Relaxed structures from a DFT study of interstitial O near the interface of amorphous Al2O3 on amorphous SiO2

They can include metastable forms and reference structures, such as a clean host or a free molecule. Learned potentials proposed many of the starting structures, and made any amorphous part.

A periodic cell (Al104O297Si70, charge -2), relaxed in HSE06:
471
Lattice="11 11 0 -11 11 0 0 0 24.3453" pbc="T T T"
Al 2.497 2.863 0.087
Al 2.394 8.642 0.059
Al -5.657 12.002 0.139
Al 2.319 19.456 0.06
O 2.906 6.173 0.194
Si 7.14 7.42 0.191
Al 5.331 11.969 0.172
Al 2.523 13.937 0.179
O 2.844 17.351 0.232
O 0.999 1.953 0.327
Si -3.872 7.452 0.27
O 4.22 8.641 0.281
O -6.877 8.726 0.34
O 1.079 12.973 0.404
Si -2.098 16.165 0.415
Si -2.111 5.186 0.454
O -6.915 13.169 0.516
O 4.091 13.18 0.538
O -8.688 10.312 0.602
Al -5.027 15.808 0.56
Al 5.999 15.859 0.608
O 2.577 10.349 0.662
Al -10.203 11.234 0.766
Al 1.052 11.226 0.794
Al -0.506 2.83 0.87
Al -0.471 13.819 0.853
O 6.07 6.549 1.094
O -1.586 12.576 1.138
O -3.367 15.372 1.111
O -3.36 4.375 1.161
O -4.93 6.578 1.194
O 8.051 8.328 1.227
O -2.895 8.352 1.236
O 9.444 12.534 1.213
Al -1.138 7.771 1.28
Al -1.192 18.787 1.252
O 1.893 8.038 1.646
Al -7.212 10.032 1.603
O -1.457 17.056 1.646
O 2.562 3.647 1.683
O -1.48 6.06 1.692
O -5.877 11.163 1.714
O 1.785 19.014 1.695
Al 2.355 6.332 1.85
Al 4.11 9.76 1.793
O 5.172 11.184 1.772
O 2.653 14.755 1.781
Al 2.358 17.351 1.961
O -5.593 15.141 2.065
O 5.431 15.154 2.088
Al -6.893 14.013 2.214
Al 4.181 13.988 2.196
O -0.138 3.55 2.431
O -0.077 14.59 2.385
O -10.424 10.887 2.516
O 0.697 10.853 2.494
Al -2.529 12.31 2.523
O -0.433 8.533 2.627
Al 8.495 12.31 2.611
O -0.572 19.585 2.625
O 5.632 8.586 2.673
Al 5.404 6.81 2.8
Al -3.621 9.123 2.828
Al 7.33 9.141 2.795
O -3.526 10.87 2.763
O 7.497 10.87 2.825
O 1.168 5.531 2.86
Al -5.588 6.812 2.93
O -5.241 8.502 2.905
Al 1.201 20.209 2.889
Al -3.882 4.15 3.042
O 3.698 6.441 3.037
Al 1.321 9.165 2.961
Al -3.882 15.158 2.971
Al -0.698 16.172 3.015
O 1.172 16.57 2.983
Al 1.5 3.7 3.131
Al -0.698 5.174 3.053
O -3.949 13.306 3.062
O 7.067 13.305 3.112
O 3.114 9.788 3.245
O -7.986 9.877 3.163
Al -5.101 11.87 3.235
Al 1.515 14.733 3.203
O 3.658 17.487 3.202
Al 5.899 11.894 3.304
O -6.611 12.939 3.576
O 4.434 13.053 3.644
O -2.267 4.425 3.747
O -2.259 15.413 3.671
Al 0.321 11.911 3.845
O -4.578 16.746 3.815
Al 0.284 0.894 3.939
O 1.589 2.04 3.926
O -4.693 5.635 3.94
O -1.393 12.432 3.873
O 1.646 13.056 3.868
O -1.411 1.43 4.007
O -2.657 8.352 4.022
O 8.204 8.353 4.065
O 2.912 4.017 4.197
O -0.862 17.301 4.349
Al -0.902 19.038 4.341
O -0.821 6.296 4.385
Al -0.762 8.044 4.37
O 2.768 15.114 4.443
O 0.932 19.542 4.503
Al 3.056 5.729 4.632
O 0.994 8.603 4.601
O -5.498 10.815 4.639
Al -7.178 10.284 4.661
O 5.494 10.797 4.668
Al 3.805 10.214 4.804
Al 3.004 16.8 4.803
Al -7.853 13.336 4.927
Al 3.164 13.377 4.975
Al -1.576 13.398 5.339
Al -1.854 5.25 5.435
O -10.758 10.91 5.449
O 0.199 11.031 5.37
O -0.16 14.426 5.374
Al -1.885 16.209 5.358
Al -1.581 2.453 5.459
O -0.161 3.464 5.487
O 3.004 11.618 5.544
O 4.489 5.608 5.594
O -7.504 8.811 5.603
O -8.029 11.54 5.573
O 1.964 6.416 5.74
O 3.525 8.739 5.729
Al -4.769 16.979 5.698
Al -4.8 5.985 5.771
Al -3.07 8.237 5.764
Al 7.848 8.255 5.844
O 4.364 16.788 5.865
O -3.052 6.412 5.982
O -1.219 8.596 6.039
O -2.626 14.64 6.011
O -3.011 17.414 6.009
Al 1.803 19.349 5.97
O -2.648 3.684 6.128
O -3.119 10.074 6.084
O 7.884 10.085 6.124
O -1.245 19.527 6.077
O -4.918 7.774 6.164
Al 1.803 8.123 6.152
Al -4.574 11.03 6.196
Al 6.417 11.047 6.226
O 1.93 17.613 6.158
O 6.073 7.733 6.261
Al -1.345 10.418 6.35
Al 9.638 10.422 6.418
Al 1.556 11.276 6.469
O -4.535 12.681 6.515
O 6.48 12.708 6.508
Al -9.418 11.164 6.575
O -7.483 13.986 6.605
O 9.509 12.246 6.726
O -1.553 12.256 6.667
O 3.487 14.018 6.707
O -0.806 16.475 6.82
O -0.757 5.56 6.879
Al -6.316 8.535 6.86
O -4.862 15.589 6.929
Al 4.655 8.482 7.016
Al -0.076 14.918 7.032
O 6.046 15.619 7.025
Al 0.032 4.03 7.116
Al 4.365 4.583 7.088
Al -3.901 14.139 7.069
Al 7.036 14.176 7.138
O 1.705 9.789 7.234
O -5.502 10.035 7.262
O 5.472 10.052 7.27
Al 4.295 15.597 7.291
O -9.34 9.523 7.367
O 1.18 12.559 7.619
O 1.282 1.47 7.688
O 1.625 4.28 7.746
O 1.476 15.264 7.705
O 1.622 7.628 7.931
Al 1.761 16.968 7.865
Al -1.371 17.717 7.902
O 3.786 6.025 8.082
O -1 10.488 8.135
Al 2.583 2.838 8.196
Al -1.174 6.503 8.241
O 10.032 10.45 8.174
Al -0.565 12.284 8.247
Al 2.43 13.826 8.211
Al -0.495 1.297 8.293
Al 1.912 5.946 8.309
O -0.872 3.103 8.41
O -0.906 14.081 8.373
O 3.467 16.886 8.365
O -7.04 8.713 8.517
O 0.352 17.918 8.552
O -2.468 18.989 8.565
O -2.166 7.949 8.667
O 3.978 8.838 8.671
Al 2.206 9.093 8.805
O -2.548 5.513 8.893
O -3.615 14.14 8.872
O -6.666 14.696 8.884
Al -8.599 9.354 9.027
Al -5.355 9.572 8.988
Al 5.644 9.76 9.01
O 7.237 14.174 8.954
O 4.211 14.662 9.031
O -2.368 16.61 8.971
O 0.182 6.09 9.24
Al -2.095 9.636 9.193
Al 8.804 9.646 9.178
O 7.28 10.533 9.2
O -3.729 10.299 9.314
Al -2.123 3.851 9.427
Al -2.059 14.921 9.389
Al -3.373 6.935 9.496
Al -3.635 17.764 9.557
O -4.852 7.884 9.682
O -5.986 11.077 9.744
Al -5.097 14.625 9.716
Al 4.18 5.62 9.781
O 6.178 8.181 9.779
O -4.997 16.403 9.841
O 2.12 2.659 9.913
O 2.177 10.626 9.907
O 5.054 11.184 9.94
O 1.919 13.64 9.918
Al 5.781 14.608 9.895
O -8.57 10.801 10.016
O -0.069 1.006 10.114
O 2.382 5.39 10.063
O -0.267 12.025 10.116
Al 3.685 16.294 10.126
O 1.713 16.407 10.209
Al 0.635 17.837 10.315
O 1.872 19.161 10.332
Al -4.376 11.583 10.494
Al 6.781 11.681 10.543
O 5.623 16.266 10.452
O 1.962 7.962 10.579
Al 1.447 12.147 10.732
O 8.425 12.406 10.695
Al 0.741 6.602 10.808
O -1.553 9.862 10.812
O 9.42 9.93 10.781
Al 3.689 10.646 10.837
Al -9.384 12.237 10.802
O -2.785 12.217 10.878
O -1.273 15.052 10.94
O -1.385 4.135 10.964
Al -7.012 10.765 11.146
Si 9.679 11.472 11.083
O -5.101 13.478 11.108
Al 1.941 3.961 11.163
O -3.216 6.798 11.233
O 4.353 6.779 11.235
Si -1.431 11.405 11.151
O 5.945 13.407 11.226
O 3.969 17.803 11.161
O -0.728 18.267 11.237
Al -5.185 6.94 11.295
Al 1.487 14.889 11.26
O -3.364 18.022 11.317
O -0.61 7.424 11.492
Al 5.892 7.823 11.513
Si 2.898 18.919 11.647
Si 3.165 7.841 11.665
O 4.081 9.163 11.665
O 3.283 15.088 11.694
O 3.489 3.9 11.924
O -7.337 9.252 11.917
O -5.218 10.884 11.948
O 6.594 10.723 11.996
O 2.911 11.73 11.983
O 1.01 2.506 12.133
O 0.894 13.316 12.133
O 1.152 5.384 12.197
O -7.963 11.885 12.152
Si -1.987 18.148 12.221
Si -1.951 7.116 12.265
O -3.445 14.984 12.316
Si -1.857 15.277 12.431
O -3.468 4.04 12.475
Si -1.89 4.307 12.469
O 10.22 11.72 12.594
Si -4.587 13.933 12.637
O 0.837 15.889 12.591
O -0.901 11.629 12.663
Si 6.393 13.983 12.729
O 1.971 18.283 12.795
O -5.044 7.733 12.854
O -1.797 16.762 13.036
O -1.723 5.76 13.12
O 2.498 7.424 13.078
Si -0.146 2.074 13.227
O 6.074 8.092 13.194
O -2.47 8.24 13.287
Si -0.245 12.981 13.269
Si 3.641 14.925 13.284
O -2.29 19.304 13.318
O 5.238 14.879 13.415
O -1.168 3.272 13.452
Si 3.742 3.818 13.491
Si -4.905 11.195 13.504
Si 6.343 11.203 13.489
O -4.127 12.62 13.481
O -1.265 14.194 13.459
Si 1.81 6.032 13.576
Si 3.291 11.916 13.574
O -5.648 14.718 13.588
Si 1.571 16.893 13.579
O 6.854 12.748 13.652
O 4.748 11.307 13.825
Si -7.766 11.947 13.784
Si -3.98 8.378 13.863
O 3.149 13.495 13.889
Si 7.297 8.588 14.095
O 2.949 16.148 14.093
O 2.967 5.071 14.189
O -4.125 9.981 14.166
O -6.332 11.378 14.223
O -7.875 13.497 14.216
O 7.109 10.176 14.47
O -8.854 11.024 14.528
O 2.268 11.072 14.49
O 0.257 1.717 14.743
O 0.675 6.335 14.662
O 0.244 12.648 14.759
O 0.622 17.339 14.79
O -4.06 7.674 15.31
O 7.311 7.791 15.494
Si 1.148 11.578 15.543
Si -9.955 11.592 15.571
Si 0.026 6.482 16.13
O 0.301 10.353 16.121
O 0.12 21.419 16.135
Si -0.044 17.503 16.232
O -1.171 5.429 16.425
O -0.568 7.967 16.372
O -1.267 16.469 16.494
O -0.631 18.994 16.46
O -9.197 12.27 16.803
O 1.865 12.313 16.765
Si -4.148 7.799 16.9
Si 6.902 7.838 17.038
O 1.194 6.216 17.199
O 5.407 7.254 17.24
Si -0.273 9.315 17.21
O -5.576 7.193 17.338
O -3.93 9.379 17.326
O 1.113 17.237 17.317
Si -0.325 20.356 17.262
O 7.035 9.402 17.541
O -3.149 6.724 17.575
O -2.832 12.157 17.618
O 8.181 12.168 17.647
O 1.684 3.695 17.693
O 1.662 14.707 17.703
Si -2.109 5.514 17.754
Si -2.165 16.503 17.848
O -3.235 17.701 17.8
O -2.752 4.007 17.945
O -7.797 8.23 17.912
O 3.187 8.24 17.891
O -1.552 9.929 17.96
O -2.79 14.986 18.004
Si 1.863 2.164 18.118
O 9.436 9.934 18.098
Si -3.027 10.549 18.059
Si 1.876 13.174 18.103
Si 1.873 5.198 18.233
O 3.438 5.62 18.249
Si 7.978 10.591 18.181
Si -6.794 7.03 18.339
Si 4.218 7.05 18.283
Si 1.841 16.195 18.289
O 3.406 16.614 18.295
O 0.734 8.989 18.418
O 0.761 20.054 18.399
Si -2.956 13.483 18.618
Si 8.042 13.525 18.599
O -7.702 12.973 18.844
O 3.312 12.978 18.825
O -1.209 6.051 18.996
Si -8.759 8.973 18.965
Si 2.229 8.957 18.966
O -1.205 17.014 19.049
O 0.751 1.628 19.189
O -8.243 10.459 19.194
O 2.72 10.458 19.184
O 0.772 12.616 19.171
O 6.545 13.324 19.216
O -4.426 13.252 19.281
O -3.696 10.715 19.535
O 1.137 5.253 19.684
O 7.365 10.845 19.669
O 4.711 7.217 19.828
O 1.14 16.204 19.757
O -1.928 2.437 19.865
O -6.319 7.205 19.888
Si 3.368 11.747 19.878
Si -7.639 11.753 19.91
O -1.89 13.388 19.854
O 4.878 11.422 20.204
Si -4.611 11.901 20.179
Si 6.36 12.019 20.183
Si -0.298 5.727 20.3
O 2.349 8.1 20.332
O -6.136 11.434 20.269
Si -0.3 16.692 20.347
O 2.322 19.116 20.337
Si 0.8 1.357 20.801
Si 0.829 12.336 20.783
O -1.253 4.688 21.083
Si -7.368 7.521 21.09
Si 3.676 7.501 21.057
O 2.412 12.142 21.145
O -1.248 15.647 21.121
Si -1.376 3.116 21.243
O -8.622 12.129 21.163
Si -1.366 14.072 21.242
O -0.095 0.13 21.311
O -0.029 11.081 21.286
O 0.024 6.803 21.429
O -0.006 17.794 21.45
O 0.145 2.629 21.534
O 0.152 13.581 21.543
O -4.242 12.204 21.681
O 6.607 12.476 21.678
O 3.396 6.182 21.918
O -6.698 8.641 22.034
O 4.336 8.649 21.98
O 3.327 17.215 21.965
O -1.09 19.96 22.098
O -1.013 8.952 22.188
O -2.339 2.759 22.481
Si 10.043 10.497 22.545
O -2.355 13.737 22.461
Si -0.798 10.485 22.6
Si 0.005 18.884 22.629
Si 0.061 7.833 22.667
O 8.585 11.163 22.718
O 1.571 8.335 22.944
O -2.233 11.157 22.874
Si -3.21 12.431 22.885
Si 7.701 12.505 22.854
O 1.514 19.384 22.905
O 2.565 3.965 23.139
Si 3.457 5.294 23.276
Si 5.078 9.139 23.299
O 2.504 15.073 23.267
Si 3.414 16.386 23.347
O 6.497 8.355 23.43
Si -5.984 9.166 23.354
O -5.925 10.736 23.361
O 5.176 10.708 23.363
O -4.569 8.391 23.539
O -5.99 15.859 23.525
O 4.953 15.958 23.627
O -3 6.261 23.904
O -2.942 17.255 23.854
O 0.043 10.527 23.956
O -0.231 21.509 23.967
O -0.477 7.347 24.107
O -0.501 18.431 24.089
O -1.014 4.201 24.249
O -4.107 12.685 24.192
O 6.864 12.717 24.206
O -0.99 15.187 24.225
